Simulation summary

* GaAl₂BAs₄ [R3m]: GFN1-xTB (tight binding) bulk modulus 80 GPa
* Sr₂ScSbO₆ [I4/m], (110)-plane biaxial strain: +0.8%: hybrid DFT (HSE06) calculated smallest direct gap 5.546 eV
* alpha-magnesium dichloride [R3̄m], +3.6% shear deformation between [11̄00] and [112̄0]: optPBE-vdW (remark: without LO-TO splitting) highest zone-center phonon frequency 339 cm-1
* ordered La₃Zn₂Al₀.₅Ga₀.₅ [I4/mmm]: r2SCAN+SOC volume 26.7 Å³/atom
* Mo₆B₃C [Amm2], (001)-plane biaxial strain: -0.5%: DFT (r2SCAN) (remark: doubtful: two programs disagree under PBEsol) shortest distance from C to its first shell of neighbours 2.058 Å
* intermetallic Ca₂Ag [I4/mcm]: hybrid DFT (HSE06) elastic constant C33 44.57 GPa, elastic constant C44 12.09 GPa, Poisson's ratio (Hill average) 0.284, longitudinal speed of sound in a polycrystal 3.764 km/s, transverse speed of sound in a polycrystal 2.066 km/s, elastic Debye temperature 215.6 K
* IrNi2MgB [P4/mmm], on the lattice of IrNi2InB: hybrid DFT (HSE06) net magnetic moment 0.01 μB/atom
* Zr4CuGaC2 [P-6m2]: DFT (r2SCAN) formation energy -0.67 eV/atom